{"compound": "Ba2IrGa", "space_group": "R3m", "system": "193Ir Mössbauer spectrum", "method": "r²SCAN+rVV10", "δ(Ir) relative to metallic Ir [mm/s]": 1.21, "quadrupole splitting (QS) at the Ir site [mm/s]": 3.36, "iridium electric field gradient (Vzz) [×10²¹ V/m²]": 21.8, "Ir-site field-gradient asymmetry parameter": 0.00}
{"compound": "MgGa2SiN4", "space_group": "I-42m", "system": "Mg-site vanadium, in the growth regime where the defect forms most readily", "method": "r²SCAN with HSE06 band edges", "formation energy ΔEf with the Fermi level at the center of the bandgap [eV]": 0.66}
{"compound": "Na3FeO3", "space_group": "P21/c", "method": "r²SCAN + spin-orbit coupling", "m_orb(Fe) for M ∥ b [Bohr magnetons]": 0.016, "Fe orbital moment for magnetization along [301] [Bohr magnetons]": 0.016}
{"compound": "Cu2CdSiSe2S2", "space_group": "C2", "system": "S-site F (F_S)", "method": "HSE06", "(1+/1-) thermodynamic transition level above the valence band edge [eV]": 1.67, "(1+/1-) thermodynamic transition level below the conduction band edge [eV]": 0.20}